First-principles data

## MnF3 (space group R-3c), on the lattice of CoF3
LDA results
magnetization M: 1.00 μB per atom

## TaNdSbO (space group P4/nmm, #129)
PBEsol results
magnetization M: 0.69 μB per atom

## CaCrBr5Cl (space group P1)
LDA results
magnetization M: 0.26 μB per atom

## EuLaPo2 (space group P4/mmm, #123)
HSE06 results
magnetization M: 1.76 μB per atom

## Rh4Fe (space group I4/m, #87)
r2SCAN results
remark: not the ground state
magnetization M: 0.84 μB per atom

## AuCoSr2O (space group P4/mmm, #123)
PBEsol results
magnetization M: 0.16 μB per atom

## Zn4Co2Mn (space group R-3m, #166)
r2SCAN results
magnetization M: 0.88 μB per atom

## CoTa5 (space group Cmmm, #65)
HSEsol results
magnetization M: 0.13 μB per atom

## VO2 (space group P63/mmc, #194)
r2SCAN+rVV10 results
magnetization M: 0.28 μB per atom

## AlMn (space group Pm-3m, #221), +1.6% biaxial strain in the (110) plane, other dimensions held
HSE06 results
magnetization M: 1.84 μB per atom

## RuSrTeO6 (space group P312, #149), -1.6% uniaxial strain along [0001]
LDA results
magnetization M: 0.22 μB per atom

## MnCuAs (space group P4/nmm, #129), -3% biaxial strain in the (001) plane
MS-B86bl results
remark: not the ground state
magnetization M: 0.99 μB per atom

## FeSb2 (space group I4/mcm, #140)
HISS results
magnetization M: 0.97 μB per atom

## FeSc3N (space group Pm-3m)
r2SCAN results
remark: doubtful
magnetization M: 0.16 μB per atom

## Mn2LaSb2 (space group P-3m1, #164)
PBEsol results
magnetization M: 0.00 μB per atom

## Ag2NiIr2 (space group R-3m, #166)
optB88-vdW results
magnetization M: 0.04 μB per atom